Computed values

| Crystal | Space group | System | Method | Remark | Result |
|---|---|---|---|---|---|
| MgO | Fm-3m | Pd on Mg's site, charge -1, spin 1/2, about D4h symmetry, nucleus: Mg with 6 O at 1.92 to 2.13 Å, 4.3 Å from the atom with the most spin, mean of 2 alike | PBEsol on HSE06 geometries | - | quadrupole coupling eQVzz/h of ²⁵Mg -11.3 MHz; net spin on the atom (in its Voronoi cell) -0.001 electrons |
| theta-aluminum oxide | - | Mg replacing Al complexed with a missing Al atom, charge -1, spin 3/2, on the Al site with 4 O at a mean 1.77 Å and the Al site with 6 O at a mean 1.93 Å, about Cs symmetry, nucleus: Mg with 6 O at 1.99 to 2.15 Å, part of the defect, 3.56 Å from the atom with the most spin | PBEsol on HSE06 geometries | the ground state is unsure | quadrupole coupling eQVzz/h of ²⁵Mg -4.25 MHz; net spin on the atom (in its Voronoi cell) 0.000 electrons |
| HfZrO4 | Pc | Mg on Hf's site next to Ta on Hf's site, polar orthorhombic phase, Hf and Zr in alternate (001) planes, charge 0, spin 1/2, about C1 symmetry, nucleus: Mg with 6 O at 2.08 to 2.29 Å, part of the defect, 2.1 Å from the atom with the most spin | PBEsol on HSE06 geometries | - | quadrupole coupling eQVzz/h of ²⁵Mg 4.64 MHz; net spin on the atom (in its Voronoi cell) -0.004 electrons |
| 4H-silicon carbide | - | Be replacing Si complexed with Mg replacing Si, 4H polytype, charge 0, spin 1, on the hexagonal site of Si and the hexagonal site of Si, about C1 symmetry, nucleus: Mg with 4 C at 2.13 to 2.16 Å, part of the defect, 2.13 Å from the atom with the most spin | r²SCAN on HSE06 geometries | may be spin-contaminated | quadrupole coupling eQVzz/h of ²⁵Mg -3.34 MHz; net spin on the atom (in its Voronoi cell) 0.123 electrons |
| wurtzite AlN | P63mc | Mg on Al's site next to Mg on Al's site, charge 0, spin 1, about Cs symmetry, nucleus: Mg with 4 N at 1.99 to 2.19 Å, part of the defect, 2.19 Å from the atom with the most spin | PBEsol on HSE06 geometries | - | quadrupole coupling eQVzz/h of ²⁵Mg 15.5 MHz; net spin on the atom (in its Voronoi cell) 0.020 electrons |
| C | Fd-3m | Ge on C's site next to Mg on C's site, charge +1, spin 1/2, about Cs symmetry, nucleus: Mg with 9 C at 1.83 to 2.12 Å and 1 Ge at 2.25 Å, part of the defect, 1.86 Å from the atom with the most spin | HSE06 | - | quadrupole coupling eQVzz/h of ²⁵Mg -12.1 MHz; field-gradient asymmetry η 0.51; net spin on the atom (in its Voronoi cell) 0.032 electrons; net p spin on the atom (in its PAW sphere) 0.014 electrons; net d spin on the atom (in its PAW sphere) 0.015 electrons |
| c-boron nitride | - | Mg replacing B complexed with Si replacing B, charge +1, spin 1/2, about Cs symmetry, nucleus: Mg with 4 N at 1.82 to 1.85 Å, part of the defect, 1.84 Å from the atom with the most spin | PBEsol on HSE06 geometries | - | quadrupole coupling eQVzz/h of ²⁵Mg 7.75 MHz; net spin on the atom (in its Voronoi cell) 0.023 electrons |
| β-Ga2O3 | C2/m | In on Ga's site next to Mg on Ga's site, charge +1, spin 1, on the Ga site with 6 O at a mean 2.00 Å and the Ga site with 6 O at a mean 2.00 Å, about C1 symmetry, nucleus: Mg with 6 O at 1.96 to 2.15 Å, part of the defect, 2.15 Å from the atom with the most spin | HSE06 | - | quadrupole coupling eQVzz/h of ²⁵Mg -10.0 MHz; field-gradient asymmetry η 0.65; net spin on the atom (in its Voronoi cell) -0.007 electrons; net s spin on the atom (in its PAW sphere) -0.002 electrons; net p spin on the atom (in its PAW sphere) -0.002 electrons; net d spin on the atom (in its PAW sphere) -0.001 electrons |